Calculated properties

[harmonic transition-state theory on optB88-vdW//rev-vdW-DF2] the reaction CH3C(CH2)OH* → CH3C(CH)OH* + H* on Al-terminated RuAl(100) (remark: the same calculation in rev-vdW-DF2 missed its lab check on barriers): log₁₀ of the forward rate constant kf (s⁻¹) at 200 °C = -1.8, log₁₀ of the forward rate constant kf (s⁻¹) at 300 °C = 1.0, log₁₀ of the forward rate constant kf (s⁻¹) at 400 °C = 3.0, common logarithm of the rate constant of the back reaction in s⁻¹ per site, at 300 °C and unit coverages = 2.2, log10 of the reactive sticking coefficient at 300 °C = -4.2
[harmonic transition-state theory on RPBE//rev-vdW-DF2] conversion of adsorbed AlCl₂ and adsorbed CuI into adsorbed AlCl₂I and adsorbed Cu on Al-terminated θ-CuAl₂(001) (remark: the saddle is only one stage's, and another may be higher; DFT didn't follow the whole path): log10 of the forward rate constant in site⁻¹ s⁻¹ at 200 °C and unit coverages = 5.0, log10 of the forward rate constant in site⁻¹ s⁻¹ at 300 °C and unit coverages = 6.3, log10 of the forward rate constant in site⁻¹ s⁻¹ at 400 °C and unit coverages = 7.1